Computed values

Task: estimate the DFT (LDA) result for BaTiO3 (perovskite, 8 f.u.) with 1 La-for-Ba and 1 Na-for-Ba substitutions (lowest arrangement found, stress-free, space group Cm, pseudocubic axes a ≤ b ≤ c) (remark: the same calculation in r2SCAN+rVV10 missed its lab check; the cell is polar, so this may be a frozen ferroelectric's response).
Answer: frequency of the soft mode polarized along a 74 cm-1, soft-mode wavenumber along b 78 cm-1, ω_soft (E ∥ c) 78 cm-1, fractional soft-mode contribution to ε_ion along a 0.64, fractional soft-mode contribution to ε_ion along b 0.26 and soft-mode fraction of the ionic dielectric constant along c 0.26

Q: What does r2SCAN+rVV10 give for Sr5Ti4O13 in the Ruddlesden-Popper structure with 2 substitutional Ca on the Sr sublattice per 2-formula-unit cell (lowest arrangement found, stress-free, space group Cc, the ideal Ruddlesden-Popper cell's axes a ≤ b) (remark: this method missed its lab check; the cell is polar, so this may be a frozen ferroelectric's response)?
A: The frequency of the soft mode polarized along a is 60 cm-1, the soft-mode wavenumber along b is 60 cm-1, the ω_soft (E ∥ c) is 201 cm-1, the fractional soft-mode contribution to ε_ion along a is 0.15, the fractional soft-mode contribution to ε_ion along b is 0.15 and the soft-mode fraction of the ionic dielectric constant along c is 0.14.